First-principles data

BEEF-vdW on rev-vdW-DF2 geometries run on pristine AlN(10-10), ordered monolayer of the amine C6H7N (R-NH2 → RNH2*, R = phenyl) (remark: this kind of calculation missed its lab check; at one density or more, protons moved, so the layer isn't quite the equation's product) finished: packing density with the lowest energy per molecule (out of 2.59, 3.24 and 4.32) = 3.24 molecules/nm²
optB88-vdW on rev-vdW-DF2 geometries run on pristine TiC(100), ordered monolayer of the thiol C12H26S (R-SH → RS* + ½ H2, R = dodecyl) (remark: this kind of calculation missed its lab check) finished: packing density with the lowest energy per molecule (out of 3.57, 4.29 and 5.36) = 3.57 molecules/nm²